Pt2ZrIn (Fm-3m) by r2SCAN meta-GGA → formation energy -0.91 eV per atom
YSc(BO₃)₂ (R3̄) by r2SCAN meta-GGA → calculated Kane energy at the minimum direct band gap 0.19 eV
NbTe5 (Cmcm) by r2SCAN+D4 → largest site-resolved magnetic moment 0.51 Bohr magnetons, net magnetization 0.00 T, magnitude of the spin polarization at the Fermi level 0.00 %, energy gain of the FM state over the most stable alternative spin configuration -10 meV per magnetic atom
Zr3Co3Sb3H2 (P-62m) by r2SCAN meta-GGA → largest site-resolved magnetic moment 1.29 Bohr magnetons, net magnetization 0.15 T, magnitude of the spin polarization at the Fermi level 87 %, energy gain of the FM state over the most stable alternative spin configuration 88 meV per magnetic atom
CsCl-type CsBr (Pm3̄m) by GLLB-SC → calculated difference between the direct and fundamental band gaps (GLLB-SC) 0.00 eV
Sr₂ScGaO₅ (Ima2) by TASK → calculated smallest vertical gap minus fundamental gap at the TASK level 0.00 eV
Au₃InBi₂ (Cmcm) by r2SCAN+rVV10 → density ρ 12.85 g/cm^3, formation energy ΔEcp relative to the most competing phases 3 meV per atom, cohesion energy 3.29 eV per atom, density of states at the Fermi energy 0.33 per eV per atom
Sc2Ge2O7 (Fd-3m) by derived from HSE06, and from the Bethe-Salpeter equation (on r2SCAN's bands, from G0W0's gap), with any spin-orbit correction → E_opt (lowest bright exciton, with any SOC correction) 5.83 eV
K₂MnSe₂ (100) (Ibam) by r2SCAN meta-GGA → surface energy σ 0.31 J/m²
ScSbS₃ (Pnma) by HSE06 hybrid DFT → net magnetization 0.00 Bohr magnetons per atom
AgZn₂GaS₄ (I4̄), temperature: 600, bands: hse06, carriers: holes, doping: 19 by AMSET without the carriers' screening of phonons (r2SCAN's bands fitted to HSE06's, with spin-orbit coupling) → μh (AMSET, 600 K) 10 cm²/(V s), hole mobility μh at 600 K along the second-highest-mobility axis (AMSET) 11 cm²/(V s), relative contribution of polar optical phonons to hole scattering in the pure crystal at 600 K 95 %, 1/τ_POP (holes, pure crystal, 600 K) 182.7 per ps, hole drift mobility μ computed using AMSET at a carrier density of 10¹⁹ cm⁻³ and 600 K 8 cm²/(V s), hole conductivity σp from AMSET (10¹⁹ holes/cm³, 600 K) 12 S/cm
Ba₄RuO₆ (R3̄c) by r2SCAN meta-GGA → largest site-resolved magnetic moment 1.18 Bohr magnetons, net magnetization 0.00 T, energy gain of the FM state over the most stable alternative spin configuration -3 meV per magnetic atom
Sc₂TeO₆ (P4₂/mnm) by HSE06 hybrid DFT → calculated energy band gap 4.35 eV
VS₂Br₂ (P1̄) by HSE06 hybrid DFT → calculated direct gap Eg^dir 2.58 eV
V4CrOs (P3m1) by r2SCAN meta-GGA (remark: the magnetic order is undecided) → net magnetization 0.01 Bohr magnetons per atom
PbTi₂O₅ (Pmmn) by HSE06 hybrid DFT → net magnetization 0.00 Bohr magnetons per atom
L21 Fe₂MnSi by r2SCAN+DMFT at 600 K with a fixed double counting, paramagnetic, with an assumed rate for phonons → dc resistivity ρ at T = 600 K (DMFT) 193 micro-ohm cm, S(600 K) from paramagnetic DMFT -30 μV/K
SrNi2V2O8 (I41cd) by r2SCAN+U → largest d33 over all crystal orientations 5.4 pC/N, e33,max 0.76 C m⁻², largest thin-film transverse piezoelectric coefficient e31,f 0.07 C m⁻², hydrostatic piezoelectric charge coefficient 4.6 pC/N, lowest eigenvalue of the piezoelectric strain tensor d_3jk (field along polar axis 3) -0.39 pC/N, max. piezoelectric shear coefficient d_shear 4.4 pC/N
wurtzite-derived Mg₂SbN₃ (Cmc2₁), temperature: 300, mass of: Sb, mass: 28.1 by Boltzmann equation in the hybrid HSE06, with Sb's mass set to 28.1 → proportion of lattice thermal conductivity due to interband phonon tunnelling at 300 K (Boltzmann transport, HSE06, modified mass for one element) 0.65 %, 4ph share of the total scattering rate of heat-carrying phonons at 300 K (HSE06 phonon BTE, mass substitution on one element) 3.0 %, phonon mean free path at 50% cumulative lattice thermal conductivity at 300 K (BTE, HSE06, one element's mass changed) 150.4 nm, lattice thermal conductivity along the a axis at 300 K from the Boltzmann transport equation using HSE06, with the mass of one element altered 54.97 W m⁻¹ K⁻¹, κph,b (300 K, HSE06 BTE, modified mass for one atomic species) 61.41 W m⁻¹ K⁻¹, lattice thermal conductivity along the c axis at 300 K (BTE, HSE06) with the atomic mass of one element altered 70.49 W m⁻¹ K⁻¹
Sb₄PSe₇ (P3̄m1), wavelength: 550, thickness: 10 by r2SCAN, for the best-conducting or the mean polarisation (remark: above a zero of ε1 at 0.36 eV that is too damped to count) → energy ħω_pl of the lowest plasma resonance (highest-conductivity or mean polarisation) 18.23 eV
Li₂MgGeO₄ (Pc) by r2SCAN meta-GGA → largest principal value of the r2SCAN BTE lattice thermal conductivity tensor at 300 K 17.27 W m⁻¹ K⁻¹
Sc₃IrAg₂ (P3̄m1), spin-orbit: if heavy by the bands' velocities (r2SCAN, with PBEsol's spin-orbit correction) → plasma frequency (r2SCAN, with any SOC correction) 4.23 eV
GaAl2P3 (Imm2), temperature: 300 by Boltzmann equation in r2SCAN → average lattice thermal conductivity at 300 K (r2SCAN) 45.7 W m⁻¹ K⁻¹, 300 K lattice thermal conductivity (LTC) in the lowest-κ direction from r2SCAN Boltzmann transport calculations 41.02 W m⁻¹ K⁻¹, anisotropy factor κ_lat(max)/κ_lat(min) at T = 300 K from the BTE with the r2SCAN meta-GGA 1.31, mean relative phonon linewidth at 300 K (BTE, r2SCAN) 0.40 %, proportion of κL due to wave-like phonon tunnelling at 300 K (Boltzmann equation, r2SCAN) 0.22 %
Sr5Bi2O2 (P4/mmm) by r2SCAN+rVV10 → formation energy -1.97 eV per atom